Computed values

DD-PBE0 run on interstitial H in amorphous In-Sn oxide (In:Sn = 9:1) (remark: a learned potential made the glass; not checked against measurements; some of its traps are shallow in r2SCAN, and may ionise in a larger cell) finished: standard deviation across sites of the energy of a hydroxyl next to two trapped electrons relative to the hydride in charge state -1 = 0.69 eV
HISS run on a-In-Sn-Zn-O (In:Sn:Zn = 3:1:2) containing an H_i defect (remark: a learned potential made the glass; not checked against measurements; some of its traps are shallow in r2SCAN, and may ionise in a larger cell) finished: standard deviation across sites of the energy of a hydroxyl next to two trapped electrons relative to the hydride in charge state -1 = 0.46 eV